compound  system  theory  remark  result
transition state for diffusion of C into the Si-terminated tetragonal WSi2(112) surface  between the most stable absorbed states of C at depths ≤ 2.15 Å and 2.15–4.3 Å, at 1.2 atoms/nm²  rev-vdW-DF2  the saddle leads to a state with a displaced host atom  largest displacement of a host atom 0.83 Å; strain energy of the host lattice 1.99 eV
interstitial H in the subsurface of Si-terminated C54-TiSi₂(111)  axes a < b < c, the most weakly bound atom of an adsorbed layer of 10.3 H atoms/nm² (7 per cell), with the others left on the surface, most stable site 2.15 to 4.3 Å deep  rev-vdW-DF2  the clean surface is partly reconstructed; the layer reconstructs the surface, and other reconstructions may be lower  largest displacement of a host atom (in the cell, from all its H atoms together) 1.15 Å; strain energy of the host lattice (in the cell, from all its H atoms together) 1.43 eV
transition-state structure for O diffusing into IrAl(110) (Al/Ir termination)  between the most stable absorbed states of O at depths ≤ 2.15 Å and 2.15–4.3 Å, at 2.0 atoms/nm²  rev-vdW-DF2  a whole plane shifted sideways, so it may depend on the slab's size  largest displacement of a host atom 0.56 Å; strain energy of the host lattice 2.11 eV
surface-bound atomic chlorine on palladium (111)  most favorable site, 1.7 Cl atoms nm⁻²  rev-vdW-DF2  -  largest displacement of a host atom 0.06 Å; strain energy of the host lattice 0.06 eV
transition state for diffusion of H into the ferromagnetic Ni(111) surface  2.1 hydrogen atoms nm⁻², on the path linking the energetically preferred surface and subsurface (to 2.15 Å depth) positions  rev-vdW-DF2  -  largest displacement of a host atom 0.12 Å; strain energy of the host lattice 0.20 eV
interstitial B atom beneath the Rh(111) surface  areal boron concentration 1.8 nm⁻², lowest-energy configuration with the atom 2.15–4.3 Å below the surface  rev-vdW-DF2  -  largest displacement of a host atom 0.17 Å; strain energy of the host lattice 0.80 eV
interstitial N atom just below the stepped (321) surface of molybdenum  N: 1.8 at./nm², strongest-binding site ≤ 2.15 Å deep  rev-vdW-DF2  -  largest displacement of a host atom 0.60 Å; strain energy of the host lattice 1.25 eV
O at a subsurface interstitial site of Si-terminated CoSi₂(111)  weakest-bound O at 4.0 atoms/nm² (2/cell), most stable subsurface site at depth ≤ 2.58 Å, others still adsorbed  rev-vdW-DF2  -  largest displacement of a host atom (in the cell, from all its O atoms together) 0.73 Å; strain energy of the host lattice (in the cell, from all its O atoms together) 2.18 eV
the transition state for diffusion of H into the Si-terminated TaSi2(10-12) surface  1.0 H atoms/nm², between its most stable site on the surface and that up to 2.15 Å deep  rev-vdW-DF2  -  largest displacement of a host atom 0.59 Å; strain energy of the host lattice 0.44 eV
interstitial H atom just below the stepped (211) surface of iridium  weakest-bound H at 9.6 atoms/nm² (7/cell), most stable subsurface site at depth ≤ 2.15 Å, others still adsorbed  rev-vdW-DF2  -  largest displacement of a host atom (in the cell, from all its H atoms together) 0.10 Å; strain energy of the host lattice (in the cell, from all its H atoms together) 0.31 eV
surface-bound atomic silicon on ruthenium (0001)  most favorable site, 1.7 Si atoms nm⁻²  rev-vdW-DF2  -  largest displacement of a host atom 0.09 Å; strain energy of the host lattice 0.15 eV
Si-terminated tetragonal MoSi₂(112) with subsurface interstitial H  areal hydrogen concentration 1.2 nm⁻², lowest-energy configuration with the atom 2.15–4.3 Å below the surface  rev-vdW-DF2  -  largest displacement of a host atom 0.23 Å; strain energy of the host lattice 0.35 eV
subsurface interstitial B under the Ni/Si-terminated NiSi(111) surface  axes b < a < c, 1.3 B atoms/nm², most stable site 2.15 to 4.3 Å deep  rev-vdW-DF2  -  largest displacement of a host atom 0.32 Å; strain energy of the host lattice 0.60 eV
subsurface interstitial H under the Cu(100) surface  1.7 H atoms/nm², most stable site up to 2.15 Å deep  rev-vdW-DF2  -  largest displacement of a host atom 0.11 Å; strain energy of the host lattice 0.07 eV
subsurface interstitial H under the Al/Ni-terminated NiAl(110) surface  1.4 H atoms/nm², most stable site 2.15 to 4.3 Å deep  rev-vdW-DF2  -  largest displacement of a host atom 0.16 Å; strain energy of the host lattice 0.19 eV
surface-bound O atom on the Si-terminated PtSi(011) slab  axes b < a < c, the most weakly bound atom of an adsorbed layer of 10.1 O atoms/nm² (8 per cell), with the others left on the surface, most stable site  rev-vdW-DF2  metastable, as a structure with a displaced host atom lies over 1 eV lower  largest displacement of a host atom (in the cell, from all its O atoms together) 0.65 Å; strain energy of the host lattice (in the cell, from all its O atoms together) 4.25 eV